{"compound": "P substitution for Si at the Si-terminated NiSi2(111) ∥ O-terminated α-quartz SiO2(0001) CSL interface", "system": "substituting on the most open Si site, one solute atom per 0.88 nm², matched at 7:4 surface cells, rotated by 19.1°, SiO2 strained by 2.4% and 2.4%", "method": "DFT (r2SCAN)", "remark": "not checked against measurements; an idealized interface, with no sites tried inside the SiO2; the partner has distorted", "impurity segregation energy with respect to a substitutional lattice site in bulk NiSi2 (negative if bound) [eV]": -0.85}